Computed values

Crystal, Functional, Remark, Result
Ru migration along the fcc Cu Σ11 (113)[1-10] symmetric tilt GB, GGA-PBEsol, the same calculation in r2SCAN missed its lab check, "energy of substitutional Ru relative to the lowest-energy Ru configuration there 0.00 eV; relative energy of the substitutional Ru–vacancy pair on Cu sites, referenced to the most stable Ru state there 1.05 eV"
Ru diffusion along the Σ9 (221)[1-10] symmetric tilt grain boundary in fcc Rh, r2SCAN meta-GGA, this method missed its lab check, "energy of substitutional Ru relative to the lowest-energy Ru configuration there 0.00 eV; relative energy of the substitutional Ru–vacancy pair on Rh sites, referenced to the most stable Ru state there 1.44 eV; energy of the Ru interstitial/interstitialcy relative to the lowest-energy Ru configuration there 1.95 eV"